Computed values

[r2SCAN with HSE06 band edges] CaTi2O4-type magnesium aluminium oxide, F_O defect, direct coordinates 0 0.45 0.25, Wyckoff symbol 4c (remark: further charges may be stable): unpaired electron number in the q = +1 state = 0.00, unpaired electron number in the q = 0 state = 1
[r2SCAN+rVV10 with HSE06 band edges] 3R-molybdenum(IV) sulfide, S_Mo defect: unpaired electron number in the q = 0 state = 0.00, unpaired electron number in the q = -1 state = 1, unpaired electron number in the q = -2 state = 0.00
[r2SCAN+rVV10 with HSE06 band edges] Cd3Se2S [No. 9], S_i defect: unpaired electron number in the q = +1 state = 1, unpaired electron number in the q = 0 state = 0.00
[r2SCAN with HSE06 band edges] Sr2NdTaO6 [No. 14], V_Ta defect: unpaired electron number in the q = +3 state = 2, unpaired electron number in the q = +2 state = 1, unpaired electron number in the q = +1 state = 0.00, unpaired electron number in the q = 0 state = 1, unpaired electron number in the q = -1 state = 0.00, unpaired electron number in the q = -3 state = 0.00
[r2SCAN with HSE06 band edges] MgScGaO4 [No. 74], V_O defect, Wyck. 8h, x/a = 0, y/b = 0.01, z/c = 0.25 (remark: further charges may be stable): unpaired electron number in the q = +2 state = 0.00, unpaired electron number in the q = +1 state = 1, unpaired electron number in the q = 0 state = 0.00
[r2SCAN with HSE06 band edges] ZnBeGe2N4 [No. 82], V_Be defect (remark: further charges may be stable): unpaired electron number in the q = -1 state = 1, unpaired electron number in the q = -2 state = 0.00
[r2SCAN with HSE06 band edges] tetragonal diarsenic pentoxide, Ge_As defect, site at 0.1 0.1 0, multiplicity 4, Wyckoff letter a: unpaired electron number in the q = +1 state = 0.00, unpaired electron number in the q = 0 state = 1, unpaired electron number in the q = -1 state = 0.00
[r2SCAN with HSE06 band edges] NaCuTiS3 [No. 62], N_S defect, direct coordinates 0.09 0.25 0.57, Wyckoff symbol 4c: unpaired electron number in the q = 0 state = 1, unpaired electron number in the q = -1 state = 0.00
[r2SCAN+rVV10 with HSE06 band edges] C16H6O8Pb2 [No. 12], N_O defect, on the 8j site with fractional coordinates 0.2, 0.19, 0.79: unpaired electron number in the q = 0 state = 1, unpaired electron number in the q = -1 state = 0.00
[r2SCAN with HSE06 band edges] dolomite calcium magnesium dicarbonate [No. 148], Co_Mg defect: unpaired electron number in the q = +2 state = 1, unpaired electron number in the q = +1 state = 0.00, unpaired electron number in the q = 0 state = 3, unpaired electron number in the q = -1 state = 2
[r2SCAN+rVV10 with HSE06 band edges] Ba3S4I2 [No. 15], Se_I defect: unpaired electron number in the q = +1 state = 0.00, unpaired electron number in the q = 0 state = 1, unpaired electron number in the q = -1 state = 0.00
[r2SCAN with HSE06 band edges] X1 phase yttrium monosilicate, N_O defect, site multiplicity 4, Wyckoff letter e, coordinates 0.29 0.07 0.34: unpaired electron number in the q = +3 state = 0.00, unpaired electron number in the q = +2 state = 1, unpaired electron number in the q = +1 state = 0.00, unpaired electron number in the q = 0 state = 1, unpaired electron number in the q = -1 state = 0.00
[r2SCAN with HSE06 band edges] Sr6TiO8 [Fm-3m], Ti on Sr's site (remark: further charges may be stable): unpaired electron number in the q = +2 state = 0.00, unpaired electron number in the q = +1 state = 1, unpaired electron number in the q = 0 state = 2
[r2SCAN+rVV10 with HSE06 band edges] Sr6SeS5 [C2/m], Se on S's site, site 4g at 0 0.33 0: unpaired electron number in the q = +1 state = 1, unpaired electron number in the q = 0 state = 0.00
[r2SCAN+rVV10 with HSE06 band edges] YScSe3 [No. 12], Mg_Y defect (remark: further charges may be stable): unpaired electron number in the q = 0 state = 1, unpaired electron number in the q = -1 state = 0.00
[r2SCAN+rVV10 with HSE06 band edges] Ge8Te7Se [No. 160], vanadium atom occupying a germanium lattice site, site at 0 0 0.5, multiplicity 3, Wyckoff letter a: unpaired electron number in the q = 0 state = 3